Computed values

PET-OMAD-S (machine-learned potential) gives ZrGaMg2 (space group I4/mmm) a shear modulus (VRH average) of 17.53 GPa, a Young's modulus (Voigt–Reuss–Hill average) of 47.86 GPa, an elastic stiffness constant C11 of 89.48 GPa, an elastic stiffness constant C12 of 88.88 GPa, an elastic stiffness constant C13 of 26.62 GPa and an elastic stiffness constant C33 of 86.23 GPa.
PBEsol predicts that Al4As3Ga2Sb3 (space group P3m1, #156) has a shear modulus (VRH average) of 33.13 GPa, a Young's modulus (Voigt–Reuss–Hill average) of 84.11 GPa, an elastic stiffness constant C11 of 109.5 GPa, an elastic stiffness constant C12 of 41.16 GPa and an elastic stiffness constant C13 of 29.25 GPa.
PET-MAD-S 1.6 (machine-learned potential) predicts that BeHg3S2Se2 (space group Cmm2, #35) has a shear modulus (VRH average) of 21.61 GPa, a Young's modulus (Voigt–Reuss–Hill average) of 57.62 GPa, a Hill-averaged Poisson ratio of 0.333, an aggregate compressional wave velocity V_P of 3.479 km/s, a v_t (polycrystal) of 1.740 km/s and a Debye temperature from elastic wave velocities of 200.9 K.
PET-OMat-S (machine-learned potential) predicts that F6SrW (space group Fm-3m, #225) has a shear modulus (VRH average) of 17.42 GPa, a Young's modulus (Voigt–Reuss–Hill average) of 46.66 GPa, an elastic stiffness constant C11 of 126.3 GPa, an elastic stiffness constant C12 of 9.47 GPa, an elastic stiffness constant C44 of 5.28 GPa and a Hill-averaged Poisson ratio of 0.339.
SevenNet-0 (machine-learned potential) gives Pt5Re3 (space group Cmmm, #65) a shear modulus (VRH average) of 43.40 GPa, a Young's modulus (Voigt–Reuss–Hill average) of 124.3 GPa, an ω_max(Γ) of the simulation cell of 151.4 1/cm, a Hill-averaged Poisson ratio of 0.432, an aggregate compressional wave velocity V_P of 4.159 km/s and a v_t (polycrystal) of 1.434 km/s.
PET-OMAD-S+D3(BJ) (machine-learned potential) gives ZnBi2Te (space group R3m) (on the lattice of ZnSb2Te) a shear modulus (VRH average) of 11.91 GPa, a Young's modulus (Voigt–Reuss–Hill average) of 33.44 GPa, an elastic stiffness constant C11 of 70.66 GPa, an elastic stiffness constant C12 of 47.60 GPa, an elastic stiffness constant C13 of 47.29 GPa and an elastic stiffness constant C33 of 107.0 GPa.
SevenNet-0 (machine-learned potential) predicts that F6HfMg (space group P-31c, #163) has a shear modulus (VRH average) of 33.40 GPa, a Young's modulus (Voigt–Reuss–Hill average) of 74.27 GPa, an elastic stiffness constant C11 of 59.63 GPa, an elastic stiffness constant C12 of 6.32 GPa, an elastic stiffness constant C13 of 18.21 GPa and an elastic stiffness constant C33 of 94.32 GPa.
PET-OMat-S (machine-learned potential) gives Cu7Nb6 (space group R-3m, #166) a shear modulus (VRH average) of 60.42 GPa, a Young's modulus (Voigt–Reuss–Hill average) of 160.8 GPa, an elastic stiffness constant C11 of 242.0 GPa, an elastic stiffness constant C12 of 144.6 GPa, an elastic stiffness constant C13 of 98.13 GPa and an elastic stiffness constant C33 of 258.2 GPa.
rev-vdW-DF2 gives niobium monoarsenide (NbAs) (space group I4_1md, #109) (at the lattice parameters of NbP) a shear modulus (VRH average) of 104.5 GPa, a Young's modulus (Voigt–Reuss–Hill average) of 275.2 GPa, an elastic stiffness constant C11 of 383.2 GPa, an elastic stiffness constant C12 of 228.1 GPa, an elastic stiffness constant C13 of 191.8 GPa and an elastic stiffness constant C33 of 296.4 GPa.
r2SCAN predicts that BaPbTeO6 (space group P312) has a shear modulus (VRH average) of 34.77 GPa, a Young's modulus (Voigt–Reuss–Hill average) of 91.81 GPa, an elastic stiffness constant C11 of 176.6 GPa, an elastic stiffness constant C12 of 97.07 GPa and an elastic stiffness constant C13 of 48.22 GPa.
PET-OMat-S (machine-learned potential) predicts that Nb4Ni3Rh (space group Pmmm, #47) has a shear modulus (VRH average) of 59.62 GPa, a Young's modulus (Voigt–Reuss–Hill average) of 161.7 GPa, a Hill-averaged Poisson ratio of 0.356, an aggregate compressional wave velocity V_P of 5.407 km/s, a v_t (polycrystal) of 2.557 km/s and a Debye temperature from elastic wave velocities of 348.8 K.
r2SCAN gives BeCd3S2Se2 (space group R3m) a shear modulus (VRH average) of 18.09 GPa, a Young's modulus (Voigt–Reuss–Hill average) of 49.31 GPa, an elastic stiffness constant C11 of 81.61 GPa, an elastic stiffness constant C12 of 44.68 GPa and an elastic stiffness constant C13 of 43.90 GPa.
SevenNet-l3i5 (machine-learned potential) gives ZnSnO3 (space group R32) a shear modulus (VRH average) of 48.67 GPa, a Young's modulus (Voigt–Reuss–Hill average) of 131.8 GPa, an elastic stiffness constant C11 of 242.0 GPa, an elastic stiffness constant C12 of 136.7 GPa, an elastic stiffness constant C13 of 95.35 GPa and an elastic stiffness constant C33 of 227.8 GPa.
PBEsol predicts that Ac2MgO4 (space group I4/mmm, #139) has a shear modulus (VRH average) of 79.89 GPa, a Young's modulus (Voigt–Reuss–Hill average) of 201.9 GPa, an elastic stiffness constant C11 of 259.2 GPa, an elastic stiffness constant C12 of 63.83 GPa and an elastic stiffness constant C13 of 96.27 GPa.
PBEsol gives B4C4LiNa3 (space group P-6m2, #187) a shear modulus (VRH average) of 110.0 GPa, a Young's modulus (Voigt–Reuss–Hill average) of 262.5 GPa, an elastic stiffness constant C11 of 523.2 GPa, an elastic stiffness constant C12 of 78.02 GPa, an elastic stiffness constant C13 of 2.94 GPa and an elastic stiffness constant C33 of 215.5 GPa.
PBEsol predicts that InAl3AsSb3 (space group Pmm2) has a shear modulus (VRH average) of 27.74 GPa, a Young's modulus (Voigt–Reuss–Hill average) of 71.12 GPa, a Hill-averaged Poisson ratio of 0.282, a Vickers hardness H_V from an empirical formula of 4.189 GPa and an aggregate compressional wave velocity V_P of 4.465 km/s.
SevenNet-0 (machine-learned potential) gives CaLaPTe (space group R3m) a shear modulus (VRH average) of 25.09 GPa, a Young's modulus (Voigt–Reuss–Hill average) of 64.81 GPa, an elastic stiffness constant C11 of 84.22 GPa, an elastic stiffness constant C12 of 34.16 GPa, an elastic stiffness constant C13 of 37.94 GPa and an elastic stiffness constant C33 of 78.14 GPa.
MACE-MPA-0 (machine-learned potential) predicts that FeNi4Pd2Pt (space group P2/m, #10) has a shear modulus (VRH average) of 80.77 GPa, a Young's modulus (Voigt–Reuss–Hill average) of 213.0 GPa, an ω_max(Γ) of the simulation cell of 244.4 1/cm, an energy per atom referenced to the Pmmm atomic arrangement of 6.871 meV per atom, a Hill-averaged Poisson ratio of 0.319 and an aggregate compressional wave velocity V_P of 5.207 km/s.
SevenNet-l3i5 (machine-learned potential) gives CaRhS3 (space group Cmcm, #63) (remark: doubtful: it relaxed to a cell whose proportions differ from the given one's by over 8%) a shear modulus (VRH average) of 19.12 GPa, a Young's modulus (Voigt–Reuss–Hill average) of 52.86 GPa, a Hill-averaged Poisson ratio of 0.382, an aggregate compressional wave velocity V_P of 4.891 km/s, a v_t (polycrystal) of 2.136 km/s and a Debye temperature from elastic wave velocities of 269.4 K.
PET-OMAD-S (machine-learned potential) predicts that CuHg2Se4Tl (space group Cm, #8) has a shear modulus (VRH average) of 15.61 GPa, a Young's modulus (Voigt–Reuss–Hill average) of 42.47 GPa, a Hill-averaged Poisson ratio of 0.360, an aggregate compressional wave velocity V_P of 3.062 km/s, a v_t (polycrystal) of 1.431 km/s and a Debye temperature from elastic wave velocities of 160.2 K.
MACE-MPA-0 (machine-learned potential) predicts that trihafnium tetranitride (Hf3N4) (space group Pnma, #62) has a shear modulus (VRH average) of 88.82 GPa, a Young's modulus (Voigt–Reuss–Hill average) of 230.1 GPa, a Hill-averaged Poisson ratio of 0.295, an aggregate compressional wave velocity V_P of 5.133 km/s, a v_t (polycrystal) of 2.766 km/s and a Debye temperature from elastic wave velocities of 400.6 K.
PET-MAD-S 1.6 (machine-learned potential) gives CdCsLiSe2 (space group Cm, #8) a shear modulus (VRH average) of 13.31 GPa, a Young's modulus (Voigt–Reuss–Hill average) of 33.11 GPa, an ω_max(Γ) of the simulation cell of 410.3 1/cm, an energy per atom referenced to the I-4m2 atomic arrangement of 17.96 meV per atom, a Hill-averaged Poisson ratio of 0.243 and an aggregate compressional wave velocity V_P of 2.890 km/s.
MACE-MPA-0 (machine-learned potential) gives Y2Cu3RhB4C2 (space group C222) a shear modulus (VRH average) of 66.36 GPa, a Young's modulus (Voigt–Reuss–Hill average) of 174.7 GPa, a Hill-averaged Poisson ratio of 0.316, an aggregate compressional wave velocity V_P of 6.191 km/s, a v_t (polycrystal) of 3.212 km/s and a Debye temperature from elastic wave velocities of 473.0 K.
Stillinger-Weber (force field) predicts that Cd4HgS2Te3 (space group R3m, #160) has a shear modulus (VRH average) of 23.01 GPa, a Young's modulus (Voigt–Reuss–Hill average) of 59.44 GPa, an elastic stiffness constant C11 of 77.99 GPa, an elastic stiffness constant C12 of 31.37 GPa, an elastic stiffness constant C13 of 30.55 GPa and an elastic stiffness constant C33 of 88.05 GPa.
MACE-MPA-0 (machine-learned potential) gives CoNiPtSi6 (space group Imm2, #44) a shear modulus (VRH average) of 37.50 GPa, a Young's modulus (Voigt–Reuss–Hill average) of 104.1 GPa, a Hill-averaged Poisson ratio of 0.388, an aggregate compressional wave velocity V_P of 5.715 km/s, a v_t (polycrystal) of 2.448 km/s and a Debye temperature from elastic wave velocities of 340.2 K.
PBEsol predicts that As2In5N3 (space group C2, #5) has a shear modulus (VRH average) of 36.92 GPa, a Young's modulus (Voigt–Reuss–Hill average) of 97.74 GPa, a Hill-averaged Poisson ratio of 0.324, a Vickers hardness H_V from an empirical formula of 5.575 GPa, an aggregate compressional wave velocity V_P of 4.672 km/s and a v_t (polycrystal) of 2.386 km/s.
MACE-MPA-0 (machine-learned potential) gives O6Sb2Sn (space group P-31m, #162) a shear modulus (VRH average) of 36.20 GPa, a Young's modulus (Voigt–Reuss–Hill average) of 96.21 GPa, an elastic stiffness constant C11 of 202.7 GPa, an elastic stiffness constant C12 of 102.0 GPa, an elastic stiffness constant C13 of 54.95 GPa and an elastic stiffness constant C33 of 97.35 GPa.
GFN1-xTB (tight binding) predicts that C2Si13Sn (space group P-42m, #111) has a shear modulus (VRH average) of 46.21 GPa, a Young's modulus (Voigt–Reuss–Hill average) of 120.7 GPa, an elastic stiffness constant C11 of 148.2 GPa, an elastic stiffness constant C12 of 81.24 GPa, an elastic stiffness constant C13 of 81.13 GPa and an elastic stiffness constant C33 of 146.7 GPa.
PET-OMat-S (machine-learned potential) gives BiIn2LaTe4 (space group P2/m, #10) a shear modulus (VRH average) of 13.74 GPa, a Young's modulus (Voigt–Reuss–Hill average) of 34.90 GPa, a Hill-averaged Poisson ratio of 0.270, an aggregate compressional wave velocity V_P of 2.655 km/s, a v_t (polycrystal) of 1.491 km/s and a Debye temperature from elastic wave velocities of 148.9 K.
SevenNet-l3i5 (machine-learned potential) gives anhydrous lithium hydroxide (LiOH) (space group R3m, #160) a shear modulus (VRH average) of 26.07 GPa, a Young's modulus (Voigt–Reuss–Hill average) of 65.68 GPa, an elastic stiffness constant C11 of 92.28 GPa, an elastic stiffness constant C12 of 36.21 GPa, an elastic stiffness constant C13 of 17.04 GPa and an elastic stiffness constant C33 of 87.21 GPa.
EAM (force field) gives Ni7Ta (space group C2/m, #12) a shear modulus (VRH average) of 84.07 GPa, a Young's modulus (Voigt–Reuss–Hill average) of 220.5 GPa, a Hill-averaged Poisson ratio of 0.311, an aggregate compressional wave velocity V_P of 5.340 km/s, a v_t (polycrystal) of 2.794 km/s and a Debye temperature from elastic wave velocities of 413.4 K.
MACE-MPA-0+D3(BJ) (machine-learned potential) predicts that Al5As2N3 (space group C2, #5) has a shear modulus (VRH average) of 53.42 GPa, a Young's modulus (Voigt–Reuss–Hill average) of 142.6 GPa, a Hill-averaged Poisson ratio of 0.335, a Vickers hardness H_V from an empirical formula of 8.066 GPa, an aggregate compressional wave velocity V_P of 7.522 km/s and a v_t (polycrystal) of 3.751 km/s.